First-principles data

formula; system; method; remark; mean length of the stretching bonds [Å]
(101)-oriented alpha-cristobalite SiO₂ with 4.9 Q3 Si-OH surface sites per nm²; band of the O-H stretch of OH bonded to Si (one mode per cell) at the reacting site after the step Zr-O-H* + HfCl4 → Zr-O-HfCl3* + HCl (earlier: ZrCl4 binds at O-H and loses Cl as HCl, then H2O replaces the grafted group's Cl with OH, releasing HCl (three times)), 1.6 nm² supercell; rev-vdW-DF2; the product may have lower forms; 0.974